| Formula | Space group | Case | Method | Remark | Result |
|---|---|---|---|---|---|
| tetragonal CHf3N3Ti | P4mm, #99 | - | rev-vdW-DF2 | - | density of states within about 0.2 eV of the Fermi level 0.313 states/eV per atom |
| Pt2SSeTe2 | Pm | - | rev-vdW-DF2 | - | density of states within about 0.2 eV of the Fermi level 0.323 states/eV per atom |
| rhombohedral CPbSiSn | R3m, #160 | +2.25% shear deformation between [1-100] and [0001] | optB86b-vdW | - | density of states within about 0.2 eV of the Fermi level 0.356 states/eV per atom; mean Fermi velocity 8.094 10⁵ m/s |
| trigonal WMo2 intermetallic | P-3m1, #164 | biaxially strained by -1% in the (0001) plane | SCAN | - | density of states within about 0.2 eV of the Fermi level 0.492 states/eV per atom; mean Fermi velocity 8.287 10⁵ m/s; mean in-plane stress, positive in tension -4.892 GPa |
| monoclinic iron cobalt platinum boride FeCo2PtB4 | Pm, #6 | - | revPBE | doubtful | density of states within about 0.2 eV of the Fermi level 0.236 states/eV per atom |
| tetragonal HfAu2 intermetallic | I4/mmm, #139 | at a pressure of 2 GPa | PBEsol | - | density of states within about 0.2 eV of the Fermi level 0.471 states/eV per atom; mean Fermi velocity 3.078 10⁵ m/s |
| orthorhombic AgSn3 intermetallic | Cmmm, #65 | in the AgIn3 lattice | PBE | - | density of states within about 0.2 eV of the Fermi level 0.403 states/eV per atom; mean Fermi velocity 9.549 10⁵ m/s |
| orthorhombic ordered Hf0.8Ti0.2B | Immm, #71 | - | LAK | - | density of states within about 0.2 eV of the Fermi level 0.529 states/eV per atom |
| CoNiAl2 | P2/m | +0.75% biaxial strain in the (010) plane | PBE | - | density of states within about 0.2 eV of the Fermi level 0.684 states/eV per atom; mean Fermi velocity 3.413 10⁵ m/s; spin polarisation near the Fermi level -39.25 %; largest spin moment on one atom 0.797 μB; energy relative to the unstrained cell 0.966 meV/atom; mean in-plane stress, positive in tension 1.837 GPa |
| trigonal CMoNNb | P3m1, #156 | biaxially strained by +2.4% in the (0001) plane | PBE | - | density of states within about 0.2 eV of the Fermi level 0.408 states/eV per atom; energy relative to the unstrained cell 22.43 meV/atom; mean in-plane stress, positive in tension 13.17 GPa |
| tetragonal TaTiRu2 intermetallic | P4/mmm, #123 | +3% shear deformation between [110] and [001] | PBE | doubtful | density of states within about 0.2 eV of the Fermi level 0.886 states/eV per atom |
| orthorhombic ordered NiGe0.5Si0.5 | Pmc21, #26 | biaxially strained by +2.4% in the (001) plane | LAK | - | density of states within about 0.2 eV of the Fermi level 0.284 states/eV per atom |
| trigonal tantalum niobium nitride TaNb2N3 | P-3m1, #164 | - | LAK | - | density of states within about 0.2 eV of the Fermi level 0.436 states/eV per atom |
| tetragonal CaTl2Sn intermetallic | P4/mmm, #123 | - | PBEsol | - | density of states within about 0.2 eV of the Fermi level 0.518 states/eV per atom |
| tetragonal lanthanum iron germanide LaFe2Ge2 | I4/mmm, #139 | - | RPBE | - | density of states within about 0.2 eV of the Fermi level 0.842 states/eV per atom |
| cubic copper | Fm-3m, #225 | - | r2SCAN | - | density of states within about 0.2 eV of the Fermi level 0.276 states/eV per atom; mean Fermi velocity 11.80 10⁵ m/s |
| tetragonal CHf4N2 | I4/mmm, #139 | - | r2SCAN | - | density of states within about 0.2 eV of the Fermi level 0.432 states/eV per atom |
| orthorhombic iridium molybdenum oxide IrMoO5 | Amm2, #38 | - | PBE | - | density of states within about 0.2 eV of the Fermi level 0.260 states/eV per atom |
| orthorhombic lithium calcium aluminum phosphide LiCaAlP2 | Pmmm, #47 | - | PBE | doubtful | density of states within about 0.2 eV of the Fermi level 0.462 states/eV per atom |
| tetragonal TaMoCuAl5 intermetallic | P4/mmm, #123 | - | r2SCAN | - | density of states within about 0.2 eV of the Fermi level 0.386 states/eV per atom |
| GdRuNiSi2 | I-4m2 | +1.5% uniaxial strain along [001] | PBE | - | density of states within about 0.2 eV of the Fermi level 0.500 states/eV per atom; spin polarisation near the Fermi level 0.50 %; largest spin moment on one atom 6.802 μB; energy relative to the unstrained cell 1.854 meV/atom; uniaxial stress, positive in tension 2.526 GPa |
| hexagonal ordered Zr0.5Hf0.5S2 | P-6m2, #187 | in the ZrMoS4 lattice | PBE+D3(BJ) | doubtful | density of states within about 0.2 eV of the Fermi level 0.118 states/eV per atom |
| tetragonal strontium niobium titanium oxide Sr2NbTiO6 | P4/mmm, #123 | ε_[001] = -2%, uniaxial | PBEsol | - | density of states within about 0.2 eV of the Fermi level 0.192 states/eV per atom; energy relative to the unstrained cell 5.618 meV/atom; uniaxial stress, positive in tension -7.118 GPa |
| CaTaNb2O6 | Amm2 | - | PBEsol | - | density of states within about 0.2 eV of the Fermi level 0.285 states/eV per atom |